Simulation summary

atomic N on mono-H-terminated Ge(111), coverage 0.80 per nm² by ωB97M-V//r2SCAN+rVV10 (remark: not checked against measurements; at best metastable, as a reacted form is lower in r2SCAN+rVV10; a bond of the surface opens) => adsorption energy (negative if bound) -2.34 eV, adsorption energy (against half a free N2 molecule) 2.66 eV